Calculations on Ru4Al3In9 (space group P1) (-1.2% biaxial strain in the (001) plane) with r²SCAN (remark: without LO-TO splitting) yield a highest-frequency Γ mode without LO–TO splitting of 364 cm^-1.
With r²SCAN, we obtain for titanium sulfide (Ti<sub>2</sub>S) (space group #194) (same cell size and shape as Ti<sub>2</sub>Se) (remark: without LO-TO splitting) a highest-frequency Γ mode without LO–TO splitting of 291 cm^-1.
With Stillinger-Weber (force field), we obtain for cadmium mercury zinc sulfide (CdHg<sub>2</sub>Zn<sub>2</sub>S<sub>5</sub>) (space group #119) (same cell size and shape as CdHg<sub>2</sub>Zn<sub>2</sub>Se<sub>5</sub>) (remark: without LO-TO splitting) a highest-frequency Γ mode without LO–TO splitting of 392 cm^-1.
Calculations on Ba2CuZn (space group R3m) with SevenNet-l3i5 (machine-learned potential) (remark: without LO-TO splitting) yield a highest-frequency Γ mode without LO–TO splitting of 161 cm^-1.